At the SevenNet-l3i5 (machine-learned potential) level, LaIn3B4O12 (R32) (remark: without LO-TO splitting) shows a highest Γ-point phonon frequency of 1236 cm^-1.
According to DFT-PBEsol, Re₃Co₅ (Pmm2, #25) has a distance from rhenium to the furthest atom in its first coordination sphere of 2.777 angstrom.
According to DFT-PBEsol, TaNb3Co8 (R3m) (+3% biaxial strain in the (0001) plane, other dimensions held) has a D(E) averaged from about 0.4 eV below to about 0.4 eV above EF of 1.594 states/eV per atom, a strain energy of 39.80 meV/atom and a direction-averaged in-plane stress σip (positive for tension) of 15.96 GPa.
At the DFT-PBEsol level, PbZnS₂ (R-3m, #166) shows an E_form of -0.5 eV atom⁻¹.
At the MEAM (force field) level, MnFe₂Ni₃ (C2/m, #12) (-1% uniaxial strain along [100]) shows a strain energy of 0.701 meV/atom and an axial stress under uniaxial loading (tensile positive) of -1.938 GPa.
According to PET-OMat-S (machine-learned potential), HfNiSi₄ (R-3m, #166) has an average volume per atom of 16 Å³/atom.
At the AM05 level, Sr₃HfF₁₀ (Pmmm, #47) shows an E_form of -4.0 eV atom⁻¹.
At the r2SCAN+rVV10 level, Cu2InAlO4 (P2/m) shows a calculated bandgap of 1.2 eV.
At the DFT-PBEsol level, TiV₂NbS₈ (Cmm2, #35) shows an average volume per atom of 18 Å³/atom.
At the SevenNet-l3i5 (machine-learned potential) level, SnSi7C8 (P3m1) shows an E_form of -0.1 eV atom⁻¹.
According to DFT-PBE, a two-dimensional crystal of TaSe₂ (+2% uniaxial strain in its plane, at right angles to a shortest lattice vector, other dimensions held) has a calculated bandgap of 0.0 eV.
According to DFT-r2SCAN, TiGe2O6 (C2) (on the lattice of TiSi2O6) has an electron effective mass m* of 1.43 m_0.
According to PBE+U, KCo2O3 (R-3m) has a magnetic moment of 0.3 Bohr magnetons per atom.
At the GFN1-xTB (tight binding) level, lonsdaleite Ge (-2.4% biaxial strain in the (0001) plane) shows a strain energy of 13.82 meV/atom and a direction-averaged in-plane stress σip (positive for tension) of -3.878 GPa.
According to DFT-PBE, defect chalcopyrite CdAl₂Te₄ (I-4, #82) (-1% uniaxial strain along [100]) has a strain energy of 0.292 meV/atom and an axial stress under uniaxial loading (tensile positive) of -0.281 GPa.
At the DFT-PBEsol level, corundum-type In₂O₃ (+3% uniaxial strain along [0001]) shows an electron effective mass m* of 0.15 m_0. Experimentally, unstrained In2O3 (Ia-3) has an electron mass of 0.3 m_e (density-of-states).
According to DFT-PBE, In3Ga2PAs4 (Imm2) (+6.75% shear strain between [001] and [010]) has a strain energy of 14.54 meV/atom and a stress in shear of 2.587 GPa.
At the rVV10 level, HfSnN₂F₂ (P-4m2, #115) shows an average volume per atom of 12 Å³/atom.
At the DFT-PBEsol level, SiGe (P-6m2, #187) (-0.5% biaxial strain in the (10-10) plane) shows a min. optical phonon freq. at Γ (imag. as negative) of 63.32 cm^-1.
At the WC level, ZrWGe2 (Immm) shows a calculated bandgap of 0.0 eV.
According to MACE-MPA-0 (machine-learned potential), LiAgC₁₂ (P6/mmm, #191) (remark: doubtful: it relaxed to a cell whose proportions differ from the given one's by over 8%; without LO-TO splitting) has a highest Γ-point phonon frequency of 1341 cm^-1.
According to DFT-PBE, defect chalcopyrite ZnGa2Se4 (I-4) (+1% biaxial strain in the (001) plane) has a directionally averaged hole effective mass (harmonic mean) of 0.312 m_0, a strain energy of 0.702 meV/atom and a direction-averaged in-plane stress σip (positive for tension) of 0.525 GPa.
At the DFT-PBEsol level, In₃AlO₆ (R3, #146) (-3.6% biaxial strain in the (0001) plane) shows a lattice constant a of 5.141 angstrom, a unit-cell parameter c of 14.56 angstrom, a crystallographic density Dx of 6.990 g/cm³, a ⟨dNN⟩ of 1.964 angstrom, a minimum distance from O to its nearest neighbors of 1.885 angstrom and a distance from oxygen to the furthest atom in its first coordination sphere of 2.259 angstrom.
At the WC level, a two-dimensional crystal of Ga₄TeSeS₂ shows a calculated minimum direct band gap of 1.324 eV.
According to DFT-PBEsol, KLaZr₂O₆ (P4/mmm, #123) has an isotropic shear modulus μ (Hill approximation) of 86.53 GPa, a Young's modulus (Voigt–Reuss–Hill average) of 221.4 GPa, a second-order elastic constant C11 of 311.2 GPa, a second-order elastic constant C12 of 69.27 GPa and a second-order elastic constant C13 of 100.2 GPa.
According to DFT-PBE, SrPbSn2O6 (P4/mmm) has an isotropic shear modulus μ (Hill approximation) of 83.75 GPa, a Young's modulus (Voigt–Reuss–Hill average) of 210.5 GPa, a second-order elastic constant C11 of 267.4 GPa, a second-order elastic constant C12 of 82.55 GPa and a second-order elastic constant C13 of 82.26 GPa.
According to HSE06@PBE, a two-dimensional crystal of Sn₂SO (+2% biaxial strain in its plane) (remark: doubtful) has an E_vac − E_CBM of 3.3 eV.
At the SevenNet-l3i5 (machine-learned potential) level, WMo₃ (P2/m, #10) (-1.2% uniaxial strain along [001]) shows an average volume per atom of 16 Å³/atom.
At the SCAN level, Sr2ZrPbO6 (Pmm2) shows an electron effective mass m* of 0.30 m_0.
According to PBEsol+D3, Cd2SeTe (P3m1) has a calculated bandgap of 0.2 eV.
According to DFT-PBE, CdZnS2 (P-6m2) (remark: doubtful: it includes the strain energy of another functional's geometry) has an E_form of -0.5 eV atom⁻¹.
According to PET-OMAD-S (machine-learned potential), a sheet of HfNBr has an average two-dimensional elastic modulus E2D of 129.9 N/m.